Simulation summary

When a B atom occupying a Ga lattice site paired with a Zn atom occupying a Ga lattice site in GaN (charge 0, spin 1/2, about C1 symmetry, nucleus: Ga with 4 N at 1.92 to 1.94 Å, 1.93 Å from the atom with the most spin) is calculated with HSE, the quadrupole coupling eQVzz/h of ⁶⁹Ga is 10.9 MHz, the field-gradient asymmetry η is 0.59, the net spin on the atom (in its Voronoi cell) is -0.004 electrons, the net s spin on the atom (in its PAW sphere) is -0.006 electrons, the net p spin on the atom (in its PAW sphere) is -0.011 electrons and the net d spin on the atom (in its PAW sphere) is 0.010 electrons.
When Li on Ga's site next to Ti on Ga's site in β-Ga2O3 (C2/m) (charge +2, spin 3/2, on the Ga site with 4 O at a mean 1.84 Å and the Ga site with 6 O at a mean 2.00 Å, about Cs symmetry, nucleus: Ga with 6 O at 1.93 to 2.06 Å, 4.4 Å from the atom with the most spin, mean of 2 alike) is calculated with DD-PBE0 on HSE06 geometries (remark: the ground state is unsure; the sign means little, as η is near 1), the quadrupole coupling eQVzz/h of ⁶⁹Ga is 10.8 MHz.